Computed values

compound, theory, remark, result
Y_Te in free-standing monolayer 2H-MoTe2, r2SCAN+rVV10, "a lower bound, as the guest's own compounds aren't counted; not checked against measurements", "E_f(q = 0), Mo-rich, μ_Y = μ(hcp Y) 0.65 eV; E_f(q = 0), Te-rich, μ_Y = μ(hcp Y) 0.98 eV"
H-for-Se substitution in a freestanding 1T-phase HfSe2 monolayer, rev-vdW-DF2, depends on the cell's size; not checked against measurements, formation enthalpy of the neutral defect with respect to H2(g) and Se(s) 2.02 eV
Fe_Mo in free-standing monolayer 2H-MoS2, r2SCAN+rVV10, "a lower bound, as the guest's own compounds aren't counted; not checked against measurements", "neutral defect formation energy (Mo-rich, Fe from bcc Fe) 3.54 eV; neutral defect formation energy (S-rich, Fe from bcc Fe) 0.76 eV"
substitutional C on the N site (C_N) in freestanding monolayer h-BN, DFT-HSE06, not checked against measurements, formation energy when neutral (from graphite and N2 gas) 4.41 eV